{"formula": "CsSb2Br7", "sg": "P-1", "xc": "DFT-HSE06", "computed least direct gap [eV]": 3.47, "computed band gap with spin-orbit coupling [eV]": 3.32, "computed least direct gap with spin-orbit coupling [eV]": 3.33}
{"formula": "PdCu14Ge", "sg": "Amm2", "xc": "DFT-r2SCAN", "volume [Å³/atom]": 12}
{"formula": "TeSe2", "sg": "Cmmm", "xc": "r2SCAN+rVV10", "formation energy [eV/atom]": 0.1}
{"formula": "CaCuP2", "sg": "Cmcm", "xc": "DFT-r2SCAN", "quadrupole coupling size (Cu) [MHz]": 11.8, "highest NQR line (Cu) [MHz]": 6.70}
{"formula": "CaFe4(PO4)4", "sg": "P-1", "xc": "r2SCAN+U shifted to the HSE06 gap", "computed onset above band gap [eV]": 1.12, "onset of direct absorption at 10 per μm [eV]": 3.57, "direct absorption at 589 nm [per μm]": 0.31, "efficiency of an ideal solar cell 0.5 μm thick by direct absorption [%]": 7.1}
{"formula": "CsSrUCl6", "sg": "P-31c", "xc": "r2SCAN+U", "mean Bader charge (Cs) [e]": 0.91, "mean Bader charge (Sr) [e]": 1.63, "mean Bader charge (U) [e]": 2.14, "mean Bader charge (Cl) [e]": -0.78}
{"formula": "Zr5Te8", "sg": "C2/m", "xc": "r2SCAN+rVV10", "elastic constant (C11) [GPa]": 82.5, "elastic constant (C12) [GPa]": 35.3, "elastic constant (C13) [GPa]": 33.6, "elastic constant (C22) [GPa]": 92.6, "elastic constant (C23) [GPa]": 28.7, "elastic constant (C33) [GPa]": 95.8}
{"formula": "Rb3La3NpS8", "sg": "R-3m", "xc": "r2SCAN+rVV10", "electrons per atom (filled shells, Np 5f)": 3.9, "band centre from the valence band top (filled shells, Np 5f) [eV]": -0.80, "electrons per atom (filled shells, S 3p)": 4.8, "band centre from the valence band top (filled shells, S 3p) [eV]": -1.87}
{"formula": "AgAuTe2", "sg": "P4/mmm", "xc": "DFT-r2SCAN", "plasma frequency [eV]": 7.53, "rms Fermi velocity [×10⁵ m/s]": 10.4, "resistivity times mean free path [×10⁻¹⁶ Ω m²]": 9.15, "lowest plasma frequency [eV]": 7.44, "highest plasma frequency [eV]": 7.58, "resistivity times mean free path along best axis [×10⁻¹⁶ Ω m²]": 9.05}
{"formula": "BaSrCu2S2F2", "sg": "P4mm", "xc": "r2SCAN shifted to the HSE06 gap", "onset of direct absorption at 1 per μm [eV]": 2.94, "computed onset above band gap [eV]": 0.04, "onset of direct absorption at 10 per μm [eV]": 3.82, "direct absorption at 589 nm [per μm]": 0.00, "efficiency of an ideal solar cell 0.5 μm thick by direct absorption [%]": 5.3}
{"formula": "MnPdPtAl", "sg": "F-43m", "xc": "DFT-r2SCAN", "states at the Fermi level [per eV per atom]": 0.34}
{"formula": "BaAu12Al6", "sg": "R-3m", "xc": "DFT-r2SCAN", "formation energy [eV/atom]": -0.4}
{"formula": "LaY3", "sg": "P6_3/mmc", "xc": "DFT-r2SCAN", "width of hyperbolic range [eV]": 0.00, "mean interband ε2 from 800 to 2500 nm": 34}
{"formula": "KNpH2Br8", "sg": "P-1", "xc": "r2SCAN+rVV10", "volume [Å³/atom]": 31}
{"formula": "ordered Cd0.5Zn0.5Te", "sg": "R3m", "xc": "r2SCAN+rVV10 shifted to the HSE06 gap", "computed onset above band gap [eV]": 0.09, "onset of direct absorption at 10 per μm [eV]": 3.00, "direct absorption at 589 nm [per μm]": 3.2, "efficiency of an ideal solar cell 0.5 μm thick by direct absorption [%]": 25.7}
{"formula": "potassium bromate (KBrO3)", "sg": "R3m", "xc": "DFT-r2SCAN", "electron mass (in the ab plane) [m_e]": 0.80, "electron mass (along c) [m_e]": 0.75}
{"formula": "alamosite (lead(II) metasilicate)", "xc": "DFT-r2SCAN", "energy above hull [meV/atom]": 0.0, "cohesive energy [eV/atom]": 5.57, "density [g/cm³]": 6.29, "formation energy with spin-orbit coupling [eV/atom]": -2.309, "measured": "density 6.49 g/cm³ (crystalline), formation enthalpy -273.83 kcal/mol (alamosite)"}
{"formula": "Ba2SrMg2In2", "sg": "R-3m", "xc": "DFT-r2SCAN", "interband ε2 (3 eV)": 11, "interband ε2 (5 eV)": 2.5}
{"formula": "Y2Cu4InGe3", "sg": "P-4m2", "xc": "DFT-r2SCAN", "electrons per atom (filled shells, Y 4d)": 2.1, "band centre from the Fermi level (filled shells, Y 4d) [eV]": -2.56, "electrons per atom (filled shells, Cu 3d)": 9.7, "band centre from the Fermi level (filled shells, Cu 3d) [eV]": -3.56, "electrons per atom (filled shells, In 5s)": 1.1, "band centre from the Fermi level (filled shells, In 5s) [eV]": -6.33}
{"formula": "C12H14CuF3O2", "sg": "P-1", "xc": "r2SCAN+rVV10", "electrons per atom (filled shells, O 2p)": 4.7, "band centre from the valence band top (filled shells, O 2p) [eV]": -4.42, "electrons per atom (filled shells, F 2p)": 5.1, "band centre from the valence band top (filled shells, F 2p) [eV]": -6.69}
{"formula": "BaCdSb2", "sg": "I4/mmm", "xc": "r2SCAN+rVV10", "absorption of a small sphere in water (400 to 700 nm) [μm²/μm³]": 8.4, "absorption of a small sphere in water (700 to 1350 nm) [μm²/μm³]": 12}
{"formula": "Y2Pd3GaSi4", "sg": "P-4m2", "xc": "DFT-r2SCAN", "states at the Fermi level [per eV per atom]": 0.29}
{"formula": "TiNi12Sn3", "sg": "P4/mmm", "xc": "DFT-r2SCAN", "reflectance (450 nm) [%]": 55, "reflectance (550 nm) [%]": 61, "reflectance (633 nm) [%]": 68, "reflectance (650 nm) [%]": 68}
{"formula": "NaLiSnBr4", "sg": "Imma", "xc": "r2SCAN+rVV10 shifted to the HSE06 gap", "refractive index at long wavelengths": 2.00, "electronic permittivity": 3.99, "refractive index at 589 nm": 2.09, "birefringence at long wavelengths": 0.021, "birefringence at 589 nm": 0.024, "Abbe number": 14}